Computed values

Crystal & Space group & Method & Density of states within about 0.4 eV of the Fermi level [states/eV per atom] \\
\hline
AlPd$_{5}$Nb & P4/mmm & HSE06 & 0.284 \\